Q: What does HSE06 give for near-interface N_O in an a-HfO2/a-InGaZn4O7 stack (within a-HfO2, 0.7 Å beyond interface 2, first shell of 3 Hf) (remark: one site in one model; this method missed its lab check)?
A: The isotropic HFCC (14N) of the atom with the largest spin population, charge state +2 is 17.8 MHz.

Q: What does HSE06 give for a Ga-site vacancy close to the Al2SiO5/GaN(0001) interface (4.1 Å inside GaN from its N-polar (000-1) interface with Al2SiO5 (interface 2), bonded to 4 N) (remark: one site in one model; the defect moves or rebonds away from this site; this method missed its lab check)?
A: The isotropic HFCC (14N) of the atom with the largest spin population, charge state +2 is 55.4 MHz.

Task: estimate the HSE06 result for nitrogen substituting for oxygen together with added hydrogen near the amorphous HfO2/amorphous In2O3 interface (2.3 Å into the a-In2O3 from interface 1) (remark: one site in one model; the passivant doesn't stay bonded at the defect; its depth differs with its charge; this method missed its lab check).
Answer: isotropic HFCC (14N) of the atom with the largest spin population, charge state +5 47.4 MHz